## Sc2In2GaN5 in R-3m
r²SCAN results
C33: 402.5 GPa
C44: 91.29 GPa
polycrystalline Poisson's ratio ν (Hill average): 0.283
isotropic aggregate VP: 7.186 km s⁻¹
vt (polycrystal): 3.951 km s⁻¹
elastic Debye temperature θD: 581.5 K

## Ge5MoRh4 in P4/mmm
PBEsol results
C33: 329.5 GPa
C44: 23.45 GPa
polycrystalline Poisson's ratio ν (Hill average): 0.429

## Br6PtSr in R-3, using the SrNiBr6 cell parameters
PBEsol results
C33: 53.24 GPa
C44: 13.62 GPa
polycrystalline Poisson's ratio ν (Hill average): 0.369
isotropic aggregate VP: 3.133 km s⁻¹
vt (polycrystal): 1.427 km s⁻¹
elastic Debye temperature θD: 158.3 K

## Zr4GaSi in I422
HSE12 results
C33: 251.1 GPa
C44: 104.2 GPa
polycrystalline Poisson's ratio ν (Hill average): 0.215
isotropic aggregate VP: 6.097 km s⁻¹
vt (polycrystal): 3.674 km s⁻¹
elastic Debye temperature θD: 446.9 K

## LaVO4 in I41/a
PBEsol results
C33: 188.9 GPa
C44: 50.42 GPa
polycrystalline Poisson's ratio ν (Hill average): 0.344
isotropic aggregate VP: 6.114 km s⁻¹
vt (polycrystal): 2.978 km s⁻¹
elastic Debye temperature θD: 421.4 K

## RbLiWO4 in P63, on the lattice of RbLiCrO4
PBEsol results
C33: 79.37 GPa
C44: 18.23 GPa
polycrystalline Poisson's ratio ν (Hill average): 0.396
isotropic aggregate VP: 3.429 km s⁻¹
vt (polycrystal): 1.426 km s⁻¹
elastic Debye temperature θD: 189.5 K

## Cs2AgSnBr5Cl in I4mm
r²SCAN results
C33: 45.21 GPa
C44: 10.66 GPa
polycrystalline Poisson's ratio ν (Hill average): 0.313
isotropic aggregate VP: 3.067 km s⁻¹
vt (polycrystal): 1.601 km s⁻¹
elastic Debye temperature θD: 165.0 K

## Ag2BaInSe4 in I-42m
PBEsol results
C33: 49.54 GPa
C44: 13.73 GPa
polycrystalline Poisson's ratio ν (Hill average): 0.335
isotropic aggregate VP: 3.380 km s⁻¹
vt (polycrystal): 1.685 km s⁻¹
elastic Debye temperature θD: 189.4 K

## CdSe4Zn3 in I-42m
PBEsol results
C33: 81.14 GPa
C44: 34.03 GPa
polycrystalline Poisson's ratio ν (Hill average): 0.326
isotropic aggregate VP: 4.162 km s⁻¹
vt (polycrystal): 2.117 km s⁻¹
elastic Debye temperature θD: 245.7 K

## AgTl5 in P4/mmm
PBEsol results
C33: 46.05 GPa
C44: 9.95 GPa
polycrystalline Poisson's ratio ν (Hill average): 0.438
isotropic aggregate VP: 1.992 km s⁻¹
vt (polycrystal): 0.661 km s⁻¹
elastic Debye temperature θD: 75.32 K

## In2Mg2O5 in P6_3/mmc
r²SCAN results
C33: 216.4 GPa
C44: 50.31 GPa
polycrystalline Poisson's ratio ν (Hill average): 0.348
isotropic aggregate VP: 6.404 km s⁻¹
vt (polycrystal): 3.095 km s⁻¹
elastic Debye temperature θD: 440.9 K

## B2S4Sr in R-3
PBEsol results
C33: 25.48 GPa
C44: 4.11 GPa
polycrystalline Poisson's ratio ν (Hill average): 0.335